Simulation summary

Task: estimate the ωB97M-V//ωB97X-D3(BJ) result for the gas-phase reaction Si(CH3)4 + CH3SH → Si(CH3)3(SCH3) + CH4 (remark: this method missed its lab check on activation energies).
Answer: activation enthalpy ΔH‡ at 298 K for the singlet pathway from isolated reactants 223.9 kJ/mol

Task: estimate the r2SCAN-D4//ωB97X-D3(BJ) result for the gas-phase reaction between GeH4 and CF3 yielding GeH3 and CHF3 by abstraction (remark: the same calculation in ωB97M-V missed its lab check on activation energies).
Answer: activation enthalpy ΔH‡ at 298 K for the doublet pathway from isolated reactants -0.5 kJ/mol